Computed values

- PtNiSi2 (space group Pmn21), (100) surface, 7.0 Å film: LDA average DOS within approximately ±0.2 eV of the Fermi level 0.401 states/eV per atom
- HfTiSi2 (space group Pmc21), (110) surface, 9.0 Å film: r²SCAN+SOC average DOS within approximately ±0.2 eV of the Fermi level 0.681 states/eV per atom
- BiInNi2 (space group Pmn21, orthorhombic): PBE average DOS within approximately ±0.2 eV of the Fermi level 0.674 states/eV per atom
- WP(11-20) slab (space group P-6m2, hexagonal), film 11.3 angstroms in thickness: PBE average DOS within approximately ±0.2 eV of the Fermi level 0.556 states/eV per atom
- B2 MoW(110) slab (space group Pm-3m, cubic), film 13.5 angstroms in thickness: PBE average DOS within approximately ±0.2 eV of the Fermi level 0.691 states/eV per atom
- Ir, (111) film, about 11 Å thick, with Rh for the outermost Ir: r2SCAN average DOS within approximately ±0.2 eV of the Fermi level 1.283 states/eV per atom
- AlGa(10-10) slab (space group R-3m, rhombohedral), film 5.0 angstroms in thickness: PBE (remark: doubtful) average DOS within approximately ±0.2 eV of the Fermi level 0.529 states/eV per atom
- ReMo4(100) slab (space group C2/m, monoclinic), film 19.1 angstroms in thickness: optB88-vdW average DOS within approximately ±0.2 eV of the Fermi level 0.849 states/eV per atom